Simulation summary

When TaRh₂Al (P4/mmm, tetragonal) is calculated with rev-vdW-DF2, the D(E) averaged from about 0.2 eV below to about 0.2 eV above EF is 0.512 states/eV per atom and the Fermi velocity averaged over the Fermi surface is 5.844 10⁵ m/s.
When Ta2Mn (I4/mmm) is calculated with LDA (VWN), the D(E) averaged from about 0.2 eV below to about 0.2 eV above EF is 0.410 states/eV per atom and the Fermi velocity averaged over the Fermi surface is 5.946 10⁵ m/s.
When IrPdSi₂ (Pmc2₁, orthorhombic) is calculated with DFT (LDA) (remark: doubtful: the average over energy may be far from the value at the Fermi level itself, and can even change the other way), the D(E) averaged from about 0.2 eV below to about 0.2 eV above EF is 0.223 states/eV per atom.
When Hf₅Te₄ (I4/m, tetragonal) (ε_biax = +0.5% in the (001) plane) is calculated with DFT-PBEsol, the D(E) averaged from about 0.2 eV below to about 0.2 eV above EF is 0.514 states/eV per atom, the strain energy Es is 0.336 meV per atom and the average in-plane stress (tensile positive) is 0.459 GPa.
We ran DFT-r2SCAN on Ta4IrAg3 (Pmmm) and found that its D(E) averaged from about 0.2 eV below to about 0.2 eV above EF is 0.691 states/eV per atom.
We ran DFT (LDA) on Ti₅C₄N (Immm, orthorhombic) and found that its D(E) averaged from about 0.2 eV below to about 0.2 eV above EF is 0.208 states/eV per atom.
When 3R-TaS₂ (ε_biax = -0.5% in the (0001) plane) is calculated with DFT (LDA), the D(E) averaged from about 0.2 eV below to about 0.2 eV above EF is 0.751 states/eV per atom, the Fermi velocity averaged over the Fermi surface is 2.852 10⁵ m/s, the strain energy Es is 0.770 meV per atom and the average in-plane stress (tensile positive) is -1.456 GPa.
When Ru₃Co₂Rh₃ (Pmm2, orthorhombic) is calculated with DFT-r2SCAN, the D(E) averaged from about 0.2 eV below to about 0.2 eV above EF is 1.044 states/eV per atom, the spin polarization near EF is 4.01 % and the maximum local spin moment is 1.871 Bohr magnetons.
When Ru₃Ga (Fm-3m, cubic) is calculated with DFT-r2SCAN, the D(E) averaged from about 0.2 eV below to about 0.2 eV above EF is 0.907 states/eV per atom, the Fermi velocity averaged over the Fermi surface is 2.583 10⁵ m/s, the spin polarization near EF is 38.72 % and the maximum local spin moment is 1.698 Bohr magnetons.
When Ta₂MoS₂Se₄ (P3m1, trigonal) is calculated with MS0, the D(E) averaged from about 0.2 eV below to about 0.2 eV above EF is 0.512 states/eV per atom.
We ran DFT (LDA) on ZrRhAl5 (P4/mmm) (-2.4% biaxial strain in the (100) plane, other dimensions held) and found that its D(E) averaged from about 0.2 eV below to about 0.2 eV above EF is 0.315 states/eV per atom, its strain energy Es is 20.41 meV per atom and its average in-plane stress (tensile positive) is -8.699 GPa.
When RbAg₃Cl₆ (Cmmm, orthorhombic) is calculated with OFR2, the D(E) averaged from about 0.2 eV below to about 0.2 eV above EF is 0.387 states/eV per atom.
We ran BLYP on Ti₃Co₂Cu₂Al (Pmm2, orthorhombic) and found that its D(E) averaged from about 0.2 eV below to about 0.2 eV above EF is 0.998 states/eV per atom, its spin polarization near EF is -7.47 % and its maximum local spin moment is 0.427 Bohr magnetons.
When Ir₃Co₄Pt (P4mm, tetragonal) is calculated with optPBE-vdW, the D(E) averaged from about 0.2 eV below to about 0.2 eV above EF is 1.391 states/eV per atom, the spin polarization near EF is -15.48 % and the maximum local spin moment is 1.718 Bohr magnetons.
We ran DFT-r2SCAN on Sr₄Ag₃Sn (Pmm2, orthorhombic) (ε_biax = +1% in the (001) plane) and found that its D(E) averaged from about 0.2 eV below to about 0.2 eV above EF is 0.683 states/eV per atom and its average in-plane stress (tensile positive) is 0.503 GPa.
We ran mBEEF on CaLa2Zn6 (P6/mmm) (+1.5% uniaxial strain along [0001], other dimensions held) and found that its D(E) averaged from about 0.2 eV below to about 0.2 eV above EF is 0.777 states/eV per atom.
When hexagonal close-packed Ni (sheared by +2.25% between the [0001] and [1-100] axes) is calculated with rev-vdW-DF2, the D(E) averaged from about 0.2 eV below to about 0.2 eV above EF is 2.050 states/eV per atom, the Fermi velocity averaged over the Fermi surface is 2.039 10⁵ m/s, the spin polarization near EF is -83.30 %, the maximum local spin moment is 0.619 Bohr magnetons, the strain energy Es is 0.997 meV per atom and the σ_shear is 1.301 GPa. Experiment gives unstrained Ni (fcc, Fm-3m) an ordered moment of 0.6 μB (for Ni, 0 K, neutron diffraction).
We ran DFT-PBEsol on Ti₂WSn (Cmcm, orthorhombic) (sheared by +1.5% between the [010] and [001] axes) and found that its D(E) averaged from about 0.2 eV below to about 0.2 eV above EF is 0.409 states/eV per atom, its strain energy Es is 0.750 meV per atom and its σ_shear is 0.887 GPa.
When Ti₃MoAl₂ (P-3m1, trigonal) is calculated with DFT-PBEsol (remark: doubtful: the average over energy may be far from the value at the Fermi level itself, and can even change the other way), the D(E) averaged from about 0.2 eV below to about 0.2 eV above EF is 0.449 states/eV per atom.
We ran rMS-RPBEl on Ni5GaAs (P4/mmm) and found that its D(E) averaged from about 0.2 eV below to about 0.2 eV above EF is 0.234 states/eV per atom.
When HfWS3Se (R3m) (on the lattice of TiWS3Se) is calculated with HSE06+D3(BJ), the D(E) averaged from about 0.2 eV below to about 0.2 eV above EF is 0.163 states/eV per atom.
When MoSbBi (C2/m, monoclinic) is calculated with TM, the D(E) averaged from about 0.2 eV below to about 0.2 eV above EF is 0.519 states/eV per atom.
When Mn3Au5 (Cmmm) (at 6 GPa) is calculated with DFT-HSE06, the D(E) averaged from about 0.2 eV below to about 0.2 eV above EF is 0.322 states/eV per atom, the spin polarization near EF is -27.71 % and the maximum local spin moment is 4.533 Bohr magnetons.
When Pt₃Ni₂ (P-1, triclinic) (FM) is calculated with DFT-PBEsol, the D(E) averaged from about 0.2 eV below to about 0.2 eV above EF is 1.567 states/eV per atom, the spin polarization near EF is -44.51 % and the maximum local spin moment is 0.744 Bohr magnetons.